Simulation summary

r2SCAN predicts that an unsupported nanowire of diameter 0.63 nm with its axis along [10-10], made of molybdenum phosphide (MoP) in P-6m2, #187 (Mo<sub>6</sub>P<sub>6</sub> per period, 12 atoms in total) (remark: partly reconstructed from the ideal cut) has an average change in bond distances from the unrelaxed bulk cut to the optimized geometry of 0.4 % and a greatest width of the nanowire between atomic centres of 6.1 Å.
r2SCAN predicts that an unsupported nanowire of diameter 0.87 nm with its axis along [10-10], made of osmium (Os) in P6<sub>3</sub>/mmc, #194 (periodic cell containing 20 atoms) (remark: magnetic here, unlike the bulk, perhaps spuriously) has an average change in bond distances from the unrelaxed bulk cut to the optimized geometry of -2.3 % and a greatest width of the nanowire between atomic centres of 7.3 Å.